| formula | case | functional | remark | result |
|---|---|---|---|---|
| polar orthorhombic (Pca21) HfO₂ with Sc on 18.8% of the cation sites and compensating vacancies on 4.69% of the O sites | cell and ions relaxed to zero stress, single Hf₂₆Sc₆O₆₁ SQS cell, single-domain state, 1 along the long axis, 3 along P measured from the fluorite phase | DFT-HSE06 | not checked against measurements; the polar phase is strongly distorted; a more distorted form of the stress-free polar phase is lower | elastic constant C11 322 GPa; elastic constant C22 391 GPa; elastic constant C33 409 GPa; elastic constant C23 121 GPa; elastic constant C13 85 GPa; elastic constant C12 114 GPa |
| vacancy-compensated Al-doped Pca2₁ ZrO₂ (Al on 6.25% of cation sites, vacancies on 1.56% of O sites) with the dopants filling adjacent cation planes normal to b in turn | at zero stress, Zr₃₀Al₂O₆₃ supercell without domain walls, tensor axes: 1 long axis, 3 along P (P = 0 in fluorite) | DFT-PBEsol | not checked against measurements | elastic constant C11 304 GPa; elastic constant C22 367 GPa; elastic constant C33 368 GPa; elastic constant C23 124 GPa; elastic constant C13 96 GPa; elastic constant C12 126 GPa |
| wurtzite GaN alloyed with Li and Ta at 8.33% and 8.33% of the cation sites, respectively | stress-free, Ga₄₀Li₄Ta₄N₄₈ SQS supercell, one configuration, monodomain | DFT-HSE06 | not checked against measurements | elastic constant C11 310 GPa; elastic constant C12 125 GPa; elastic constant C13 91 GPa; elastic constant C33 285 GPa; elastic constant C44 86 GPa |
| wurtzite AlN alloyed with B and Gd at 4.17% and 4.17% of the cation sites, respectively | stress-free, Al₄₄B₂Gd₂N₄₈ SQS supercell, one configuration, monodomain | DFT-PBEsol | not checked against measurements | elastic constant C11 355 GPa; elastic constant C12 136 GPa; elastic constant C13 113 GPa; elastic constant C33 340 GPa; elastic constant C44 103 GPa |
| wurtzite AlN alloyed with Li and P at 4.17% and 4.17% of the cation sites, respectively | stress-free, Al₄₄Li₂P₂N₄₈ SQS supercell, one configuration, monodomain | DFT-r2SCAN | not checked against measurements | elastic constant C11 385 GPa; elastic constant C12 131 GPa; elastic constant C13 101 GPa; elastic constant C33 362 GPa; elastic constant C44 118 GPa |
| polar orthorhombic Hf₀.₅Zr₀.₅O₂ (space group 29) with a cation-site Ce fraction of 6.25% | coherently strained (111) film, +2% biaxial, disorder represented by one Hf₁₅Zr₁₅Ce₂O₆₄ quasirandom cell, single ferroelectric domain, 1-axis long, 3-axis parallel to the fluorite-referenced polarization | DFT-r2SCAN | not checked against measurements | elastic constant C11 262 GPa; elastic constant C22 369 GPa; elastic constant C33 367 GPa; elastic constant C23 113 GPa; elastic constant C13 68 GPa; elastic constant C12 93 GPa |
| Al₀.₇₅Sc₀.₂₅N:P (wurtzite, 8.33% of anion sites substituted) | stress-free, Al₃₆Sc₁₂P₄N₄₄ SQS supercell, one configuration, monodomain | r²SCAN+rVV10 | not checked against measurements | elastic constant C11 310 GPa; elastic constant C12 149 GPa; elastic constant C13 111 GPa; elastic constant C33 248 GPa; elastic constant C44 97 GPa |
| polar orthorhombic (Pca21) Hf0.5Zr0.5O2 with Er on 6.25% of the cation sites and compensating vacancies on 1.56% of the O sites | (111) film at -2% biaxial strain, one quasi-random Hf15Zr15Er2O63 cell, single domain, axis 1 the long one and 3 along the polarization as counted from fluorite | DFT-PBEsol | not checked against measurements | elastic constant C11 398 GPa; elastic constant C22 387 GPa; elastic constant C33 378 GPa; elastic constant C23 137 GPa; elastic constant C13 140 GPa; elastic constant C12 174 GPa |
| Hf₀.₅Zr₀.₅O₂ in the polar orthorhombic Pca2_1 structure with Y replacing 6.25% and Ti replacing 3.12% of the cations, charge-balanced by vacancies on 1.56% of the O sites | cell and ions relaxed to zero stress, single Zr₁₅Hf₁₄Y₂TiO₆₃ SQS cell, single-domain state, 1 along the long axis, 3 along P measured from the fluorite phase | DFT-PBEsol | not checked against measurements | elastic constant C11 355 GPa; elastic constant C22 372 GPa; elastic constant C33 373 GPa; elastic constant C23 128 GPa; elastic constant C13 116 GPa; elastic constant C12 144 GPa |
| wurtzite GaN with Zr on 12.5% of the cation sites and compensating vacancies on 4.17% of the cation sites | stress-free, one quasi-random Ga40Zr6N48 cell, single domain | r²SCAN+rVV10 | not checked against measurements | elastic constant C11 301 GPa; elastic constant C12 133 GPa; elastic constant C13 102 GPa; elastic constant C33 282 GPa; elastic constant C44 82 GPa |
| wurtzite GaN alloyed with Zn and Nb at 4.17% and 2.08% of the cation sites, respectively | stress-free, Ga₄₅Zn₂NbN₄₈ SQS supercell, one configuration, monodomain | DFT-HSE06 | not checked against measurements | elastic constant C11 354 GPa; elastic constant C12 133 GPa; elastic constant C13 99 GPa; elastic constant C33 381 GPa; elastic constant C44 96 GPa |
| ZrO₂ in the polar orthorhombic phase (space group Pca2_1, No. 29) with uncompensated V_O on 1.56% of O sites | single-domain (001)-oriented film, +2% biaxial strain, Zr₃₂O₆₃ supercell, axis 1 along the long axis, axis 3 along the polarization referenced to fluorite | DFT-r2SCAN | not checked against measurements | elastic constant C11 228 GPa; elastic constant C22 351 GPa; elastic constant C33 331 GPa; elastic constant C23 103 GPa; elastic constant C13 60 GPa; elastic constant C12 65 GPa |
| polar orthorhombic (Pca21) Hf0.5Zr0.5O2 with S on 3.12% of the anion sites | cell and ions relaxed to zero stress, single Hf₁₆Zr₁₆O₆₂S₂ SQS cell, single-domain state, 1 along the long axis, 3 along P measured from the fluorite phase | DFT (LDA) | not checked against measurements | elastic constant C11 401 GPa; elastic constant C22 372 GPa; elastic constant C33 350 GPa; elastic constant C23 134 GPa; elastic constant C13 126 GPa; elastic constant C12 179 GPa |
| wurtzite Al₀.₆₇Sc₀.₃₃N alloyed with Mg and Ti at 2.08% and 2.08% of the cation sites, respectively | stress-free, Al₃₀Sc₁₆TiMgN₄₈ SQS supercell, one configuration, monodomain | DFT-PBEsol | not checked against measurements | elastic constant C11 291 GPa; elastic constant C12 149 GPa; elastic constant C13 132 GPa; elastic constant C33 173 GPa; elastic constant C44 97 GPa |
| wurtzite ZnO with Mg on 16.7% of the cation sites | stress-free, one quasi-random Zn40Mg8O48 cell, single domain | DFT-PBEsol | not checked against measurements | elastic constant C11 200 GPa; elastic constant C12 120 GPa; elastic constant C13 106 GPa; elastic constant C33 204 GPa; elastic constant C44 38 GPa |
| wurtzite GaN alloyed with Be and Ti at 4.17% and 4.17% of the cation sites, respectively | stress-free, Ga₄₄Be₂Ti₂N₄₈ SQS supercell, one configuration, monodomain | r²SCAN+rVV10 | not checked against measurements | elastic constant C11 356 GPa; elastic constant C12 136 GPa; elastic constant C13 102 GPa; elastic constant C33 389 GPa; elastic constant C44 95 GPa |
| HfO₂ in the polar orthorhombic Pca2_1 structure with Al replacing 6.25% and Sc replacing 6.25% of the cations, charge-balanced by vacancies on 3.12% of the O sites | cell and ions relaxed to zero stress, single Hf₂₈Al₂Sc₂O₆₂ SQS cell, single-domain state, 1 along the long axis, 3 along P measured from the fluorite phase | r²SCAN+rVV10 | not checked against measurements | elastic constant C11 311 GPa; elastic constant C22 393 GPa; elastic constant C33 401 GPa; elastic constant C23 137 GPa; elastic constant C13 84 GPa; elastic constant C12 125 GPa |
| polar orthorhombic HfO₂ (space group 29) with a cation-site Ti fraction of 12.5% | coherently strained (111) film, +2% biaxial, disorder represented by one Hf₂₈Ti₄O₆₄ quasirandom cell, single ferroelectric domain, 1-axis long, 3-axis parallel to the fluorite-referenced polarization | DFT (LDA) | not checked against measurements | elastic constant C11 217 GPa; elastic constant C22 360 GPa; elastic constant C33 355 GPa; elastic constant C23 91 GPa; elastic constant C13 31 GPa; elastic constant C12 62 GPa |
| magnesium-doped wurtzite ZnO (33.3% of cation sites) | (0001) layer biaxially strained by -2%, one quasi-random Zn₃₂Mg₁₆O₄₈ structure, one polar domain | DFT (LDA) | not checked against measurements | elastic constant C11 219 GPa; elastic constant C12 137 GPa; elastic constant C13 121 GPa; elastic constant C33 254 GPa; elastic constant C44 36 GPa |
| wurtzite GaN alloyed with Sr and Zr at 12.5% and 12.5% of the cation sites, respectively | stress-free, Ga₃₆Sr₆Zr₆N₄₈ SQS supercell, one configuration, monodomain | DFT (LDA) | not checked against measurements | elastic constant C11 249 GPa; elastic constant C12 124 GPa; elastic constant C13 109 GPa; elastic constant C33 255 GPa; elastic constant C44 63 GPa |
| polar orthorhombic (Pca21) Hf0.5Zr0.5O2 with Sn on 6.25% of the cation sites | (001) film at 0% biaxial strain, one quasi-random Hf15Zr15Sn2O64 cell, single domain, axis 1 the long one and 3 along the polarization as counted from fluorite | DFT-PBEsol | not checked against measurements | elastic constant C11 346 GPa; elastic constant C22 381 GPa; elastic constant C33 369 GPa; elastic constant C23 123 GPa; elastic constant C13 99 GPa; elastic constant C12 137 GPa |
| erbium-doped wurtzite AlN (8.33% of cation sites) | stress-free, Al₄₄Er₄N₄₈ SQS supercell, one configuration, monodomain | DFT-HSE06 | not checked against measurements | elastic constant C11 361 GPa; elastic constant C12 141 GPa; elastic constant C13 117 GPa; elastic constant C33 326 GPa; elastic constant C44 111 GPa |
| wurtzite AlN doped with La (16.7% of all cation sites), with the dopants filling adjacent c-planes in sequence | fully relaxed Al₄₀La₈N₄₈ supercell, single-domain | DFT-HSE06 | not checked against measurements | elastic constant C11 285 GPa; elastic constant C12 118 GPa; elastic constant C13 103 GPa; elastic constant C33 279 GPa; elastic constant C44 21 GPa |
| wurtzite GaN with Y on 16.7% of the cation sites | (0001) film at -1% biaxial strain, one quasi-random Ga40Y8N48 cell, single domain | DFT-PBEsol | not checked against measurements | elastic constant C11 283 GPa; elastic constant C12 136 GPa; elastic constant C13 114 GPa; elastic constant C33 285 GPa; elastic constant C44 68 GPa |
| ZrO₂:(La,Nb) in the polar Pca2₁ phase, on 3.12% and 3.12% of cation sites respectively | cell and ions relaxed to zero stress, single Zr₃₀LaNbO₆₄ SQS cell, single-domain state, 1 along the long axis, 3 along P measured from the fluorite phase | DFT (LDA) | not checked against measurements | elastic constant C11 383 GPa; elastic constant C22 386 GPa; elastic constant C33 358 GPa; elastic constant C23 133 GPa; elastic constant C13 123 GPa; elastic constant C12 161 GPa |
| polar orthorhombic (Pca21) HfO₂ with Al on 12.5% of the cation sites and compensating vacancies on 3.12% of the O sites | coherently strained (111) film, 0% biaxial, disorder represented by one Hf₂₈Al₄O₆₂ quasirandom cell, single ferroelectric domain, 1-axis long, 3-axis parallel to the fluorite-referenced polarization | DFT (LDA) | not checked against measurements; a more distorted form of the stress-free polar phase is lower | elastic constant C11 312 GPa; elastic constant C22 375 GPa; elastic constant C33 363 GPa; elastic constant C23 127 GPa; elastic constant C13 95 GPa; elastic constant C12 127 GPa |
| HfO₂ doped with 12.5% Mo (cation-site basis) in the polar orthorhombic Pca2_1 phase, with 6.25% cation vacancies (cation-site basis) as charge compensation | cell and ions relaxed to zero stress, single Hf₂₆Mo₄O₆₄ SQS cell, single-domain state, 1 along the long axis, 3 along P measured from the fluorite phase | DFT (LDA) | not checked against measurements | elastic constant C11 275 GPa; elastic constant C22 314 GPa; elastic constant C33 330 GPa; elastic constant C23 102 GPa; elastic constant C13 82 GPa; elastic constant C12 101 GPa |
| wurtzite GaN with Sc on 41.7% of the cation sites, with the dopants confined to every second basal plane | stress-free, Ga28Sc20N48 cell, single domain | DFT (LDA) | not checked against measurements | elastic constant C11 281 GPa; elastic constant C12 132 GPa; elastic constant C13 127 GPa; elastic constant C33 231 GPa; elastic constant C44 59 GPa |
| Al₀.₇₅Sc₀.₂₅N:P (wurtzite, 2.08% of anion sites substituted) | stress-free, Al₃₆Sc₁₂PN₄₇ SQS supercell, one configuration, monodomain | DFT (LDA) | not checked against measurements | elastic constant C11 321 GPa; elastic constant C12 155 GPa; elastic constant C13 131 GPa; elastic constant C33 232 GPa; elastic constant C44 100 GPa |
| polar orthorhombic (Pca21) ZrO₂ with Ca on 3.12% of the cation sites and compensating vacancies on 1.56% of the O sites | coherently strained (111) film, 0% biaxial, disorder represented by one Zr₃₁CaO₆₃ quasirandom cell, single ferroelectric domain, 1-axis long, 3-axis parallel to the fluorite-referenced polarization | DFT-r2SCAN | not checked against measurements | elastic constant C11 341 GPa; elastic constant C22 373 GPa; elastic constant C33 373 GPa; elastic constant C23 125 GPa; elastic constant C13 104 GPa; elastic constant C12 134 GPa |
| calcium-doped wurtzite ZnO (8.33% of cation sites) | (0001) layer biaxially strained by -2%, one quasi-random Zn₄₄Ca₄O₄₈ structure, one polar domain | DFT (LDA) | not checked against measurements | elastic constant C11 209 GPa; elastic constant C12 139 GPa; elastic constant C13 130 GPa; elastic constant C33 247 GPa; elastic constant C44 31 GPa |
| wurtzite AlN with Ca on 16.7% of the cation sites and V on 8.33% of the cation sites | stress-free, one quasi-random Al36Ca8V4N48 cell, single domain | DFT-PBEsol | not checked against measurements | elastic constant C11 272 GPa; elastic constant C12 121 GPa; elastic constant C13 110 GPa; elastic constant C33 239 GPa; elastic constant C44 76 GPa |